First-principles data

compound, symmetry, system, method, remark, result
zinc blende GaAs, F4̄3m, "point defect Rh_Ga, energetically preferred configuration in each charge state", HSE06, -, "lowest principal value of the elastic dipole (positive if it expands the crystal) (charge +1, Fermi level at the valence band top) -3.9 eV; middle principal value of the elastic dipole (positive if it expands the crystal) (charge +1, Fermi level at the valence band top) -3.2 eV; highest principal value of the elastic dipole (positive if it expands the crystal) (charge +1, Fermi level at the valence band top) 3.1 eV"
diamond cubic Si, -, "C_Si–Clᵢ pair, μ_tot(q = +1) = 0 μB, μ_tot(q = 0) = 1 μB", HISS, this method missed its lab check, transition level above valence band (+1/0) 1.21 eV; transition level below conduction band (+1/0) 0.22 eV
gas-phase reaction InCl₃ + HBr → InBrCl₂ + HCl, -, -, PW6B95-D3(BJ)//ωB97X-D3(BJ), -, reaction enthalpy at 298 K -19.6 kJ/mol
cubic Co, Fm3̄m, "substitutional-interstitial Cu-C pair (Cu on the Co site), supercell of 108 sites, pair distance 3.95 Å, 1 shared host neighbour, C with 6 neighbouring Co", PBEsol on rescaled r2SCAN geometries, not checked against measurements, binding energy (positive if they attract) -0.019 eV
Hf on Si's site near the interface of SiO2 on the polar faces of 4H-SiC, -, "2.5 Å into the amorphous SiO2 from interface 2, the C face, (000-1), of 4H-SiC against SiO2, at a site bonded to 1 C + 3 O", HSE06, one site in one model; its rebonding leaves an atom further out short of a bond; this method missed its lab check, isotropic C-13 hyperfine coupling of the atom with the most spin (charge state +1) 101.4 MHz
reaction cyclo[CH₂CH₂CH₂CHCH]* → cyclo[CH₂CH₂CHCHCH]* + H* on Ni/Si-terminated NiSi(010) (axes b < a < c), -, -, rev-vdW-DF2, not checked against measurements, reaction energy (each species adsorbed separately) 0.30 eV
GaSb (F-43m) with Sn on 3.12% of the Sb sites (5.5×10²⁰ cm⁻³), -, "periodic array of neutral dopants, at the undoped r2SCAN+rVV10 lattice, no spin-orbit coupling", LAK on r2SCAN geometries, not checked against measurements, "dopant scattering potential for holes (rms matrix element times cell volume, between states 0.52 Å⁻¹ apart and 0.30 eV from the band edge) 77 eV Å³"
α-cristobalite SiO₂(101) surface with 4.9 single silanol groups per nm², -, "band of the torsion of OH bonded to Si (one mode per cell) at the reacting site after the step Hf-O-H* + TiCl4 → Hf-O-TiCl3* + HCl (earlier: HfCl4 binds at O-H and loses Cl as HCl, then H2O replaces the grafted group's Cl with OH, releasing HCl (three times)), supercell cross-section 1.6 nm²", r2SCAN+rVV10, "not checked against measurements; the product may have lower forms; less sure, as it couples to atoms that were held", "infrared intensity (per cell, field normal to the surface) 2.6 km/mol"
hydroxyl-terminated α-Al₂O₃(0001) at a bridging OH coverage of 15.3 nm⁻², -, "O atom (in C4H10AlO4; bonded to C and O; accepting an H bond from O) of the adsorbed product of the step O-AlMe(OiPr)* + O3 → O-Al(OiPr)(OOOMe)* (earlier: AlMe2(OiPr) monomer binds at O-H and loses Me as CH4), surface coverage 0.73 nm⁻²", r2SCAN ΔSCF on r2SCAN+rVV10 geometries, "its lab check passed, but had no case like this; the product may have lower forms; less sure, as electrons probably drifted into a level that the hole pulls down", "core-level O 1s binding energy (from the vacuum level of the adsorbate-free surface, calibrated to one measured line) 537.63 eV; core-level O 1s binding-energy shift (relative to the substrate's own line) 3.39 eV; final-state (screening) part of the O 1s shift (relative to the substrate's own line) 0.02 eV"
4H-SiC, P63mc, "Ti on Si's site next to interstitial O, in its lowest form at each charge", HSE06, not checked against measurements, transition level above valence band (0/-2) 2.58 eV; pressure coefficient of the transition level's height above the valence band (0/-2) 0 meV/GPa; pressure coefficient of the transition level's depth below the conduction band (0/-2) 2 meV/GPa
β-Ga₂O₃, C2/m, "Ca_Ga–Ge_Ga pair, charge +1, spin 1/2, on the Ga site with 4 O at a mean 1.84 Å and the Ga site with 6 O at a mean 2.00 Å, about C1 symmetry, nucleus: O with 2 Ga at 1.91 to 2.07 Å and 1 Ca at 2.31 Å, with the most spin", HSE06, -, isotropic ¹⁷O hyperfine coupling a -53.9 MHz; axial ¹⁷O hyperfine coupling b (A∥ = a + 2b) -127 MHz; quadrupole coupling eQVzz/h of ¹⁷O -14.3 MHz; field-gradient asymmetry η 0.57; net spin on the atom (in its Voronoi cell) 0.856 electrons; net s spin on the atom (in its PAW sphere) 0.013 electrons
layered hexagonal (held flat) AlN with Zn on 16.7% of the cation sites and Ti on 16.7% of the cation sites, -, "clamped to the wurtzite phase's (0001) plane at 0% biaxial strain, one quasi-random Al32Zn8Ti8N48 cell", HSE06 on r2SCAN+rVV10 geometries, not checked against measurements, energy relative to the wurtzite film 331.5 meV per formula unit
"adsorbate-free, SrO-terminated (001) slab of tetragonal SrTiO₃", -, "etch step PF3(g) → F (on 3 Sr and 1 Ti) + PF2 (on 1 O and 2 Sr), with the surface's Ti-O, Sr-O and Sr-O parted (PF3 breaking its P-F bond), 1.21 nm^2 surface supercell", RPBE//r2SCAN+rVV10, not checked against measurements; the path starts from an adduct; the saddle covers only a later part of the step; the saddle covers only part of the step; the saddle may be that of another motion, reverse barrier 0.18 eV
antipolar orthorhombic (Pbca) ZrO2 with Ho on 18.8% of the cation sites and compensating vacancies on 4.69% of the O sites, -, "stress-free, one quasi-random Zr26Ho6O61 cell", r2SCAN+rVV10, not checked against measurements; the polar phase is strongly distorted; a more distorted form of the stress-free polar phase is lower; the antipolar phase is strongly distorted; a more distorted form of the stress-free antipolar phase is lower, energy relative to the polar Pca21 phase -10.4 meV per formula unit
amorphous oxide with a metal composition of In:Ga:Zn = 2:3:1, -, "O atom (bonded to 1 In, 2 Ga and 1 Zn; 3.25 Å from the defect) at interstitial H (charge -1; as a hydroxyl; nearest metals Ga at 2.4 Å, Ga at 2.5 Å, In at 2.6 Å, Ga at 2.7 Å and In at 2.9 Å)", HSE06 on r2SCAN geometries, "such values missed their lab check; a learned potential made the glass; it may ionize in a larger cell; metals trap two of the electrons, and in HSE06 such forms are almost never as stable as charge +1", quadrupole coupling C_Q of ¹⁷O 1.38 MHz
pristine Ag(111), -, "ordered monolayer of the carboxylic acid C8H8O2 (R-COOH → RCOO* + ½ H2, R = benzyl), grafting density 3.97 molecules/nm², 2 per simulation cell", rev-vdW-DF2, this kind of calculation missed its lab check; such tilts were far too large, mean tilt of the tails from the surface normal 66 degrees